Calculated properties

Formula, Symmetry, System, Method, Remark, Result
PtNiCu3, "Imm2, no. 44", "(010) surface, thickness t = 3.5 Å", PBEsol+SOC, -, "density of states within about 0.2 eV of the Fermi level 1.099 states/eV per atom; largest spin moment on one atom 0.351 μB; largest orbital moment on one atom, in size 0.059 μB"
Pt5S4Se6, P3m1, "neutral Li interstitial, 60-atom cell, from the pure elements", optB88-vdW, doubtful: it includes the strain energy of another functional's geometry, defect formation energy -1.0 eV
HfAu5, "Cmmm, no. 65", "(010) surface, thickness t = 18.1 Å", LDA, -, density of states within about 0.2 eV of the Fermi level 0.497 states/eV per atom
WMo2Se6, -, "neutral Se on the Mo site (Se_Mo) (site 1 of 2) in a sheet, 27 atoms/cell", PBEsol, -, theoretical widest gap near the Fermi level 0.595 eV; theoretical gap between filled and empty levels 0.097 eV
AlVO4, "Cmcm, no. 63", "(110) surface, thickness t = 9.1 Å", PBEsol, -, electron affinity 6.6 eV
L10 VRh, -, -, LDA, -, density of states within about 0.4 eV of the Fermi level 1.117 states/eV per atom
Au8CuIn2, "Immm, no. 71", -, HISS, -, theoretical band gap 0.0 eV
Cs2KRhF6, "Fm-3m, no. 225", "(110) surface, thickness t = 9.6 Å", HSE06, -, electron affinity 1.8 eV